Calculated properties

Calculations on F2Gd2MgNa2O12Si4 (space group P21/c) with r²SCAN yield an average on-site harmonic force constant for sodium of 40 N/m, an average on-site harmonic force constant for gadolinium of 248 N/m, an average on-site harmonic force constant for magnesium of 194 N/m, an average on-site harmonic force constant for silicon of 740 N/m, an average on-site harmonic force constant for oxygen of 318 N/m and an average on-site harmonic force constant for fluorine of 108 N/m.
Calculations on Ta9NbO25 (space group I-4) with r²SCAN yield an average on-site harmonic force constant for tantalum of 531 N/m, an average on-site harmonic force constant for niobium of 709 N/m and an average on-site harmonic force constant for oxygen of 245 N/m.
With r²SCAN, we obtain for Li4PbO4 (space group Cmcm) an average on-site harmonic force constant for lithium of 86 N/m, an average on-site harmonic force constant for lead of 363 N/m and an average on-site harmonic force constant for oxygen of 165 N/m.
Calculations on Ag2BeSnTe4 (space group I-42m) with r2SCAN+rVV10 yield an average on-site harmonic force constant for silver of 58 N/m, an average on-site harmonic force constant for beryllium of 82 N/m, an average on-site harmonic force constant for tin of 134 N/m and an average on-site harmonic force constant for tellurium of 110 N/m.